We ran r2SCAN-D4//ωB97X-D3(BJ) on the gas-phase dissociative electron attachment e⁻ + SiH3I → SiH3 + I⁻ (remark: not checked against measurements) and found that its thermodynamic threshold energy at 0 K is 0.03 eV.
When Ni$_\text{Al}$ in wurtzite AlN (total spin moment of 3 μB in the 0 charge state and 2 μB in the -1 charge state) is calculated with r²SCAN (remark: such barriers missed their lab check, and real ones can be far lower), the Marcus activation energy for electron capture by the defect in charge state 0 is 2.20 eV, the classical hole capture barrier at charge -1 from the configuration coordinate diagram is 1.01 eV and the E$_b$ (Marcus), hole capture, q = -1 is 0.85 eV.
When Cl migration by the interstitial mechanism in Ta2N (P-31m) (at rest Cl takes a site of N and pushes that atom out, in the slowest direction, along [001]) is calculated with PBEsol + harmonic transition-state theory on rescaled r2SCAN geometries and vibrations (remark: not checked against measurements; the lowest interstitial has a host atom off its site, which may take a high barrier to reach; the small cell strains the saddle, raising its energy; most of the impurity would be trapped at vacancies, so a measured diffusivity would be lower; reaching this path from the most stable site may cost more), the log10 diffusivity (m²/s, T = 100 °C) is -36.9, the log10 diffusivity (m²/s, T = 400 °C) is -23.4, the log10 diffusivity (m²/s, T = 800 °C) is -17.1, the Arrhenius activation energy E$_a$ of diffusion at 400 °C is 2.24 eV and the base-10 logarithm of the Arrhenius prefactor for diffusion in m²/s at 400 °C is -6.6.
When F$_\text{O}$ in zircon-type HfO$_4$Si (atoms exchanged with reservoirs of the pure elements) is calculated with r2SCAN with HSE06 band edges (remark: not checked against measurements), the midgap formation energy is 0.43 eV and the thermodynamically stable charge state at E$_F$ = E$_{VBM}$ + E$_g$/2 is 1 e.